Computed values

* Ru0.75Ni0.25Si [P213], random alloy: r²SCAN (remark: Its Ni was calculated without spin, though such an ion may have a moment. In our three tests the state with spin was the lower, so these values may be a wrong state's) average volume per atom 13 Å³/atom